| Compound | System | Functional | Remark | Calculated mean energy of the third-lowest majority-spin V d level in the gap (above the valence band edge) [eV] | Calculated bottom of the third-lowest majority-spin V d level in the gap (above the valence band edge) [eV] | Calculated top of the third-lowest majority-spin V d level in the gap (above the valence band edge) [eV] | Filling of the third-lowest majority-spin V d level in the gap [%] | Share on V of the third-lowest majority-spin V d level in the gap [%] |
|---|---|---|---|---|---|---|---|---|
| β-Ga2O3 (space group C2/m) doped with 6.3×10²⁰ cm⁻³ V substituting for 1.67% of the Ga | dopants: neutral and periodic, site neighbors: 6 O, lattice: undoped r2SCAN, SOC: off | TASK on r2SCAN geometries | not checked against measurements | 3.47 | 3.47 | 3.47 | 0.0 | 89 |